First-principles data

We ran r²SCAN+D3(BJ) on orthorhombic MoWP2I2 (space group Pmc21) (ε_biax = -3% in the (010) plane) and found that its longest distance from P to its first shell of neighbours is 2.736 Å and its strain normal to the (010) plane is 1.142 %.

When orthorhombic SnPbPF (space group Amm2) is calculated with DFT-PBEsol, the longest distance from P to its first shell of neighbours is 2.810 Å.

When orthorhombic Ga4PAs3 (space group Amm2) is calculated with DFT-PBE, the longest distance from P to its first shell of neighbours is 2.431 Å.

We ran PBE+D3(BJ) on orthorhombic GaB5N4P2 (space group Amm2) and found that its longest distance from P to its first shell of neighbours is 1.796 Å.

When monoclinic Nb3TaP4 (space group C2) (-1% uniaxial strain parallel to [100]) is calculated with DFT-PBEsol, the longest distance from P to its first shell of neighbours is 2.527 Å and the mean transverse strain is 0.272 %.

When MoP2 (space group C2/m) (+1.5% biaxial strain in the (001) plane) is calculated with DFT-PBE, the longest distance from P to its first shell of neighbours is 2.778 Å and the strain normal to the (001) plane is -0.936 %.

We ran DFT-PBE on orthorhombic Al3PAs2 (space group Imm2) (at 1.5 GPa) and found that its longest distance from P to its first shell of neighbours is 2.394 Å and its change in volume is -1.970 %.

We ran DFT-PBEsol on MnP-type FeP (space group Pnma) and found that its longest distance from P to its first shell of neighbours is 2.574 Å.

When MnCoP (space group Pnma) (-1% biaxial strain in the (100) plane) is calculated with DFT-PBEsol, the longest distance from P to its first shell of neighbours is 2.473 Å and the strain normal to the (100) plane is 0.981 %.

When monoclinic CrCsP2Se7 (space group C2) (at 2 GPa) is calculated with DFT-PBE, the longest distance from P to its first shell of neighbours is 2.315 Å and the change in volume is -13.02 %.

We ran DFT-PBEsol on orthorhombic NbPS (space group Immm) (+1.5% uniaxial strain parallel to [100]) and found that its longest distance from P to its first shell of neighbours is 2.575 Å and its mean transverse strain is -0.370 %.

When monoclinic Ga6P3As2Sb (space group Cm) (ε_biax = +1% in the (010) plane) is calculated with DFT-PBEsol, the longest distance from P to its first shell of neighbours is 2.433 Å and the strain normal to the (010) plane is -0.520 %.

When monoclinic MoVTa2P4 (space group Pm) (+1% uniaxial strain parallel to [010]) is calculated with DFT-PBE, the longest distance from P to its first shell of neighbours is 2.984 Å and the mean transverse strain is -0.215 %.

We ran DFT (r2SCAN) on Al4NPAs2 (space group Cm) (-3% biaxial strain in the (001) plane) and found that its longest distance from P to its first shell of neighbours is 2.358 Å and its strain normal to the (001) plane is 2.407 %.

We ran DFT-PBE on Ru3Ni3P4 (space group Pmm2) and found that its longest distance from P to its first shell of neighbours is 2.590 Å.

We ran DFT-PBE on monoclinic Ta2N2PCl (space group Pc) (ε_biax = +2% in the (010) plane) and found that its longest distance from P to its first shell of neighbours is 2.552 Å and its strain normal to the (010) plane is -1.048 %.